DFT results

Crystal; System; Functional; Remark; Result
Hf₀.₅Zr₀.₅O₂ in the polar orthorhombic (Pca2₁) phase with anion-site N (3.12%) and compensating vacancies on 1.56% of the O sites; (001) film, +2% biaxial strain, Hf₁₆Zr₁₆O₆₁N₂ SQS cell, single domain, axis 1 = long axis, axis 3 ∥ P (fluorite reference); r2SCAN; not checked against measurements; "elastic constant C44 81 GPa; elastic constant C55 64 GPa; elastic constant C66 95 GPa"
bare Ru(0001); 1,2-ethanedithiol adsorbed, 1.01 nm² cell; RPBE//r2SCAN+rVV10; not checked against measurements; molecular adsorption energy (negative if bound) -1.03 eV